{"formula": "monoclinic Al₂In₃AsN₂P₂", "sg": "No. 8", "xc": "B3LYP", "remark": "doubtful: it includes the strain energy of another functional's geometry", "mixing enthalpy with respect to Cm In₃Al₂N₃P₂ and Cm In₃Al₂As₃P₂ [meV/atom]": 77.07}